Simulation summary

Within rev-vdW-DF2, Zr2TiNb6 (Fmmm) (remark: doubtful: it includes the strain energy of another functional's geometry) is found to have an enthalpy of mixing ΔH$_{mix}$ from the I4/mmm end members TiNb$_{2}$ and ZrNb$_{2}$ of 13.66 meV atom⁻¹.